Computed values

[r²SCAN+rVV10] a single Mo adatom on Ta(110) with Ga in a quarter of its top layer (remark: the added element's arrangement is assumed): shortest interatomic distance to Ta at the equilibrium adsorption site (lowest in energy) = 2.45 Å, vertical distance above the outermost atom of the clean surface, at the minimum-energy site = 1.35 Å, q_Bader at the most stable adsorption site = -0.46 e, adatom local spin magnetic moment, magnitude, by Hirshfeld analysis at the energetically most favorable site = 0.00 Bohr magnetons